compound, space group, system, theory, "distance from the W atom to its nearest neighbour, Ga (charge +2) [Å]", "distance from the W atom to its nearest neighbour, Ga (charge +1) [Å]", "distance from the W atom to its nearest neighbour, Ga (charge 0) [Å]"
Ga7AlAs8, F-43m, "W in an interstitial position, ordered alloy", HSE06, 2.56, 2.54, 2.53